Calculated properties

Compound, Symmetry, Case, Method, Mean outward displacement of first-shell atoms from the defect site [angstrom], Greatest distance moved by any host atom [angstrom]
Ag5Al, Cmmm, "neutral Ag vacancy (V_Ag) (site 2 of 3), supercell size: 36 atoms", r2SCAN, -0.041, 0.177
ZrRu6P4, P-6m2, "neutral P vacancy (6-fold site), 33-atom cell", r2SCAN, -0.043, 0.179